The (100) surface of LiFeN in Pmn21 (7.1 Å film) was studied in N12 (remark: doubtful: it includes the strain energy of another functional's geometry), where its surface energy per unit area equals 1.75 J/m².
Within r2SCAN+SOC, the (001) facet of orthorhombic TaRh2 in Pnma (t_film = 16.5 Å) (remark: doubtful: it includes the strain energy of another functional's geometry) is found to have a surface energy per unit area of 2.43 J/m².
The (100) facet of tetragonal HfPt2Cu in I4/mmm (t_film = 5.9 Å) was studied in PBEsol, where its surface energy per unit area equals 2.52 J/m².
Within MACE-MPA-0 (machine-learned potential), the (010) facet of monoclinic ordered PbS0.75Se0.25 in P2_1/m (t_film = 10.5 Å) is found to have a surface energy per unit area of 0.32 J/m².
The (110) facet of tetragonal TaCo4Al5 in P4/mmm (t_film = 6.0 Å) was studied in WC (remark: doubtful: it includes the strain energy of another functional's geometry), where its surface energy per unit area equals 2.51 J/m².
Within PBEsol, the (100) surface of BaPdCuSb2 in P4/nmm (7.0 Å film) is found to have a surface energy per unit area of 0.81 J/m².
The (10-10) facet of rhombohedral sodium azide (t_film = 7.4 Å) was studied in PBEsol, where its surface energy per unit area equals 0.43 J/m².
The (001) surface of TiNb5Mo6 in Immm (20.3 Å film) was studied in r2SCAN, where its surface energy per unit area equals 2.65 J/m².
Within HSE06, the (100) facet of tetragonal InP (indium monophosphide) in P4_2/mnm (t_film = 7.2 Å) is found to have a surface energy per unit area of 0.45 J/m². In experiments on InP (F-43m), the surface energy is 0.86 J/m² (single crystal, (110) face, indentation bend fracture).
The (110) surface of ScHfCo2 in P4/mmm (6.6 Å film) was studied in LDA (remark: doubtful: it includes the strain energy of another functional's geometry), where its surface energy per unit area equals 2.28 J/m².
Within PBEsol+SOC, the (10-11) facet of trigonal EuCd2Sb2 in P-3m1 (t_film = 10.7 Å) is found to have a surface energy per unit area of 0.39 J/m².
The (110) surface of Y3Au4Ga2 in C2/m (8.2 Å film) was studied in r2SCAN+SOC (remark: doubtful: it includes the strain energy of another functional's geometry), where its surface energy per unit area equals 1.42 J/m².
Within optB88-vdW, the (001) surface of CaIrGa4 in Pmma (20.7 Å film) (remark: doubtful: it includes the strain energy of another functional's geometry) is found to have a surface energy per unit area of 1.04 J/m².
Within PBEsol, the (100) facet of tetragonal NaAgIn2Te4 in I-42m (t_film = 12.8 Å) is found to have a surface energy per unit area of 0.51 J/m².
The (10-10) facet of trigonal Ir5Pd in P-3m1 (t_film = 9.4 Å) was studied in PBEsol, where its surface energy per unit area equals 2.99 J/m².
Within HSEsol+SOC, the (100) surface of Sn2HgBi2 in P4/mbm (8.6 Å film) (remark: doubtful: it includes the strain energy of another functional's geometry) is found to have a surface energy per unit area of 0.33 J/m².
Within sX-LDA, the (001) facet of monoclinic KICl2 (potassium iododichloride) in C2/c (t_film = 4.3 Å) (remark: doubtful: it includes the strain energy of another functional's geometry) is found to have a surface energy per unit area of 0.10 J/m².
Within r2SCAN, the (100) surface of GdIr2Si2 in I4/mmm (6.1 Å film) (remark: not the ground state) is found to have a surface energy per unit area of 2.18 J/m².
The (10-10) facet of trigonal CoPtCu4 in P-3m1 (t_film = 6.7 Å) was studied in r2SCAN, where its surface energy per unit area equals 1.82 J/m².
The (11-20) facet of trigonal Pt2NiAgAl6 in P3m1 (t_film = 4.2 Å) was studied in r2SCAN, where its surface energy per unit area equals 1.45 J/m².
Within AM05, the (110) facet of tetragonal AuAg5 in P4/mmm (t_film = 4.1 Å) is found to have a surface energy per unit area of 1.27 J/m².
Within vdW-DF-cx, the (10-10) facet of hexagonal MgAu2Ga in P6_3/mmc (t_film = 11.4 Å) (remark: doubtful: it includes the strain energy of another functional's geometry) is found to have a surface energy per unit area of 1.60 J/m².
Within r2SCAN, the (101) facet of tetragonal V4MoIr5 in P4/mmm (t_film = 8.1 Å) is found to have a surface energy per unit area of 3.02 J/m².
Within MACE-MPA-0 (machine-learned potential), the (110) facet of cubic CoNiCuAl in F-43m (t_film = 7.9 Å) is found to have a surface energy per unit area of 1.86 J/m².